The (H_i–Zn_Ga) defect complex in CuAu-I ordered InGaAs2 (P-4m2, No. 115) (an ordered alloy, in its lowest form at each charge) was studied in DD-r2SCAN (remark: not checked against measurements), where its lowest principal value of the elastic dipole (positive if it expands the crystal) (charge 0) equals 3.4 eV, its middle principal value of the elastic dipole (positive if it expands the crystal) (charge 0) equals 3.5 eV and its highest principal value of the elastic dipole (positive if it expands the crystal) (charge 0) equals 6.6 eV. Within PBEsol ΔSCF on r2SCAN+rVV10 geometries, an O atom (bonded to H and C; donating an H bond to O) of intact adsorbed hexafluoroacetylacetone (enol) on bare Pt(111) (coverage 0.94 per nm²) (remark: its lab check passed, but had no case like this) is found to have a core-level O 1s binding energy (from the Fermi level, calibrated to one measured line) of 532.00 eV.